DFT results

* lithium gallium telluride (LiGaTe2) (I4/mcm): DFT-PBEsol D(E) averaged from about 0.2 eV below to about 0.2 eV above E_F 0.086 states/eV per atom
* L10 CuAu (P4/mmm), uniaxially strained by -2% along [100]: PET-OMAD-S (machine-learned potential) energy relative to the unstrained structure 1.660 meV per atom, axial stress under uniaxial loading (tensile positive) -1.933 GPa
* zinc silicon nitride (ZnSiN2) (R3m): DFT (LDA) heat of formation -0.82 eV atom⁻¹
* Sr4BaN2S2 (C2/m): DFT (r2SCAN) m_e* 0.34 m0
* Zn2SSe (P3m1), under 4 GPa pressure: DD-r²SCANH calculated lowest direct bandgap 3.263 eV
* Re5Ga (Cmmm), -3% biaxial strain in the (100) plane: LAK calculated energy gap 0.00 eV
* NiLa2Te (R-3m), at the lattice parameters of La2PtTe: HSE03 lowest zone-center optical phonon frequency (negative if imaginary) 54.93 cm⁻¹
* SnRhIrTi (I-4m2): DFT-PBEsol (remark: doubtful: differences from other cells or methods may come from unequal k-meshes, smearings or other settings) lowest zone-center optical phonon frequency (negative if imaginary) 116.5 cm⁻¹
* Ga3AlN2P2 (Cmm2): hybrid DFT (HSE06) (remark: doubtful) hole effective mass (harmonic mean over directions) 0.358 m0
* GaHf4Si (I422): SevenNet-0 (machine-learned potential) average volume per atom 19.3 Å³ per atom
* ZnAgCu2 (P4mm): hybrid DFT (HSE06) D(E) averaged from about 0.2 eV below to about 0.2 eV above E_F 0.236 states/eV per atom, mean Fermi speed 12.87 10⁵ m/s
* Sc2PSe (P4/mmm): mBEEF D(E) averaged from about 0.2 eV below to about 0.2 eV above E_F 0.379 states/eV per atom, mean Fermi speed 6.493 10⁵ m/s
* GaYF6 (Fm-3m): HSE06+BSE binding energy E_b of the lowest-energy direct exciton 2.205 eV, spectral position of the lowest-energy bright exciton 7.417 eV, BSE refractive index at 589 nm 1.487
* TlPtHfLi (F-43m): DFT-PBEsol static dielectric constant 25.6
* Pb2SrO2Cl2 (C2/m): rVV10 (remark: doubtful) hole effective mass (harmonic mean over directions) 2.905 m0
* InNi2Mg (P63/mmc): MS-PBEl (remark: doubtful) D(E) averaged from about 0.2 eV below to about 0.2 eV above E_F 0.618 states/eV per atom
* NbScSr2O6 (C2/m), +1.2% shear deformation between [001] and [010]: DFT-PBEsol energy relative to the unstrained structure 0.199 meV per atom, σ_shear 0.419 GPa
* WTa2CN2 (Cm): DFT-PBEsol calculated energy gap 0.00 eV
* Hf2SiP3 (P-4m2): MACE-MPA-0 (machine-learned potential) heat of formation -0.87 eV atom⁻¹
* Ga2C (P63/mmc): SevenNet-0 (machine-learned potential) average volume per atom 14.2 Å³ per atom
* Zn5MgSe6 (P3m1), at the lattice parameters of MgZn5S6: optB86b-vdW calculated energy gap 1.90 eV
* Cu2EuSrAs2 (P-3m1): hybrid DFT (HSE06) magnetization M 1.17 μB/atom
* Cu3Mg2Sb (P-3m1): DFT-PBEsol heat of formation 0.00 eV atom⁻¹
* D022 titanium trialuminide: rev-vdW-DF2 average volume per atom 15.9 Å³ per atom
* MoNbSi2 (Imm2): hybrid DFT (HSE06) average volume per atom 15.7 Å³ per atom
* PbSn3Si2 (Imm2): DFT (LDA) bulk modulus K 55 GPa
* MgAuZn2 (P4/mmm): hybrid DFT (HSE06) (remark: without LO-TO splitting) highest Γ-point phonon frequency 260 cm⁻¹
* Gd4O4SeS (C2/m): mBEEF average volume per atom 17.6 Å³ per atom
* ZrKTe2 (R3m): DFT-PBEsol (remark: doubtful: it relaxed to a cell whose proportions differ from the given one's by over 8%) calculated energy gap 0.00 eV
* CdMgSe2 (P-4m2), (100) plane strained biaxially by +1.5%, remaining dimensions unchanged: hybrid DFT (HSE06) calculated lowest direct bandgap 2.224 eV
* KClF6 (R-3): DFT (r2SCAN) (remark: doubtful) m_e* 3.11 m0
* MoSnS2Te2 (C2): hybrid DFT (HSE06) calculated energy gap 1.26 eV